- Hf2Si2O5N2 glass, reaction Hf-N + NH3 → Hf-NH2 + H-N of one molecule with one Hf-N bond, at one 2.01 Å bond picked for a low transition state and for a low product, with the attacked Hf bonded to 4 O and 2 N, and the leaving N to 2 Si and 1 Hf at angles of 121° and 138° to the bond, with the molecule beside it, before it reacts: r2SCAN+rVV10 (remark: a learned potential made the glass; other bonds change too) Bader charge of the attacked Hf 2.54 e, Bader charge of the leaving N -2.10 e, Bader charge of the molecule's N -1.32 e, Bader charge of the transferred H 0.44 e
- HfO2 glass, reaction Hf-O + CH3OH → Hf-OCH3 + H-O of one molecule with one Hf-O bond, at one 2.17 Å bond picked as typical, with the attacked Hf bonded to 7 O, and the leaving O to 4 Hf at angles of 101°, 106° and 130° to the bond, with the molecule beside it, before it reacts: r2SCAN+rVV10 (remark: a learned potential made the glass; other bonds change too) Bader charge of the attacked Hf 2.65 e, Bader charge of the leaving O -1.31 e, Bader charge of the molecule's O -1.25 e, Bader charge of the transferred H 0.65 e
- amorphous HfSiO4, reaction Hf-O + H2O → Hf-OH + H-O of one molecule with one Hf-O bond, at one 2.1 Å bond picked for a low transition state, with the attacked Hf bonded to 5 O, and the leaving O to 3 Hf at angles of 97° and 108° to the bond, in the product: r2SCAN+rVV10 (remark: a learned potential made the glass; the attacked bond doesn't fully break) Bader charge of the attacked Hf 2.63 e, Bader charge of the leaving O -1.34 e, Bader charge of the molecule's O -1.29 e, Bader charge of the transferred H 0.69 e
- HfAl2O5 glass, reaction Hf-O + HF → Hf-F + H-O of one molecule with one Hf-O bond, at one 2.12 Å bond picked for a low transition state, with the attacked Hf bonded to 6 O, and the leaving O to 2 Al and 1 Hf at angles of 100° and 106° to the bond, in the product: r2SCAN+rVV10 (remark: a learned potential made the glass; the molecule falls apart with no barrier; the attacked bond doesn't fully break) Bader charge of the attacked Hf 2.65 e, Bader charge of the leaving O -1.50 e, Bader charge of the molecule's F -0.78 e, Bader charge of the transferred H 0.66 e